ScSbSe₃ (P2₁/m), +1% uniaxial deformation along [100] by r²SCAN+D3(BJ) → strain energy 0.586 meV atom⁻¹, σ (uniaxial, tension positive) 0.714 GPa
MoNb₇Ta₄ (I4/mmm) by SevenNet-l3i5 (machine-learned potential) → average volume per atom 18.1 A^3/atom
Au₃Pt (C2/m) by N12 → average volume per atom 16.7 A^3/atom
Al₆Os₃Ti₂Hf (Imm2) by HSE06 → formation energy per atom -0.59 eV atom⁻¹
ordered HgS₀.₃₇₅Se₀.₆₂₅ (R3m) by PET-OMat-S+D3(BJ) (machine-learned potential) → formation energy per atom -0.16 eV atom⁻¹
ordered Sr₀.₅Ca₀.₅Bi₂O₄ (Cm), biaxially strained by +1.2% in the (100) plane by PET-OMAD-S+D3(BJ) (machine-learned potential) (remark: without LO-TO splitting) → highest optical phonon frequency at Γ 654 1/cm
B2 FeSi, biaxially strained by +3% in the (001) plane by LDA → average volume per atom 10.5 A^3/atom
SnCoMn₂ (F4̄3m), (111) biaxial strain, ε∥ = +2%, ε⊥ = 0 by WC → electronic density of states near the Fermi level (within about 0.2 eV) 1.228 states/eV per atom, average Fermi velocity 2.206 10⁵ m/s
PtPdFr₂H₄ (Amm2) by HSE06 → calculated energy gap 1.17 eV
SnIn₂AgAu₂ (P4̄m2), biaxially strained by -0.75% in the (001) plane by HSE06 → calculated energy gap 0.00 eV
LaIn2HgSi (I4mm) by HISS → average volume per atom 24.5 A^3/atom
InCu₄Ca (F4̄3m), -1.5% uniaxial deformation along [001] by v2-sregTM → calculated energy gap 0.00 eV